Calculated properties

ThCr2Si2-type Ru2BaAs2 by LDA (VWN) -> density of states within about 0.4 eV of the Fermi energy 0.420 states/eV per atom
GaRuZrSc(110) surface (space group P4mm), 6.9 Å slab by HSE06 -> density of states within about 0.2 eV of the Fermi energy 0.664 states/eV per atom